{"compound": "prereaction complex for Si(CH3)3(OCH3)(g) + SiF(OSiH3)3(g) → SiF(CH3)3(g) + Si(OCH3)(OSiH3)3(g)", "system": "singlet; second reactant: a molecular model of a fluoride; surface modeled: silica", "method": "r2SCAN-D4//ωB97X-D3(BJ)", "remark": "not checked against measurements", "H_rel (298 K, separated reactants as zero) [kJ/mol]": -29.9}